Q: What does r2SCAN give for Ag4I3Br in I-42m (remark: without LO-TO splitting)?
A: The highest optical phonon frequency at Γ is 124 cm-1.

Q: What does LDA give for beta-Cu2HgI4 in I-42m (+3% uniaxial strain along [001], other dimensions held)?
A: The total energy per atom referenced to zero strain is 2.357 meV per atom and the tension-positive uniaxial stress is 0.787 GPa.